Sn2PtSe6 (space group P-3m1), uniaxially strained by +2.4% along [11-20] | PET-MAD-S 1.6+D3(BJ) (machine-learned potential) | V/N: 24.5 Å³ per atom
CaTiO2Se (space group Pmm2) | r²SCAN | V/N: 16.4 Å³ per atom